Compound, Case, Theory, Remark, "Isotropic 14N hyperfine splitting constant of the atom bearing the most spin density, in the -1 charge state [MHz]"
"•N≡Ga2Al dangling bond with an added F, near the interface of Si3N4 on polar-face Al0.25Ga0.75N", "1.1 Å from the Si3N4/N-face Al0.25Ga0.75N(000-1) interface (interface 2), on the Al0.25Ga0.75N side", HSE06, one site in one model; the passivant doesn't stay bonded at the defect; the defect moves or rebonds away from this site; its depth differs with its charge; this method missed its lab check, 27.0